First-principles data

Q: What does r2SCAN give for the (100) face of Sn2InCuCo2Ta2Ti [Imm2, orthorhombic] (treated as non-magnetic)?
A: The surface energy γ is 2.2 J m-2.

Q: What does HSE06 give for SnO2 [C2/m, monoclinic]?
A: The magnetic moment per atom is 0.0 μ_B/atom.

Q: What does PBEsol give for the (010) face of Au4Re3Ta6Ti2Hf4 [Cmmm, orthorhombic]?
A: The workfunction is 4.8 eV.

Task: estimate the r2SCAN result for the (001) face of Zn3Na4S5 [Pnma, orthorhombic].
Answer: ionisation energy 4.1 eV

Q: What does r2SCANh give for La8PdTa6WO32 [P1]?
A: The calculated minimum direct energy gap is 1.98 eV, the calculated energy gap including spin-orbit interaction is 1.96 eV, the ρ_calc is 7.67 g/cm³ and the energy relative to the most stable decomposition products is 24 meV atom⁻¹.

Task: estimate the r2SCAN result for HfZr3Pd2 [Fd-3m].
Answer: ρ_calc 9.06 g/cm³, energy relative to the most stable decomposition products 72 meV atom⁻¹, crystal binding energy relative to isolated atoms 5.70 eV atom⁻¹ and total DOS at the Fermi energy 1.15 per eV per atom

Task: estimate the r2SCAN result for BeCu2GeS4 [I-42m, tetragonal].
Answer: magnetic moment per atom 0.0 μ_B/atom

Q: What does r2SCANh give for Zn16AuGe8Si8As31 [P1, triclinic]?
A: The E_form is -0.3 eV atom⁻¹.